DFT results

Formula & Symmetry & Functional & Result \\
\hline
KHg(HF2)F4 & P-1 & r2SCAN shifted to the HSE06 gap & computed onset above band gap 0.47 eV; onset of direct absorption at 10 per μm 4.64 eV; direct absorption at 589 nm 0.00 per μm; efficiency of an ideal solar cell 0.5 μm thick by direct absorption 4.1 % \\
YCo4Si2 & P42/mnm & r2SCAN & field gradient Vzz (Si) -0.96 ×10²¹ V/m²; field gradient's asymmetry (Si) 0.32 \\
C4H8Br4STe & P-1 & HSE06 & computed least direct gap 2.71 eV; computed band gap with spin-orbit coupling 2.48 eV; computed least direct gap with spin-orbit coupling 2.51 eV \\
Y2Pd2Sn & Immm & r2SCAN & energy of formation -0.94 eV per atom \\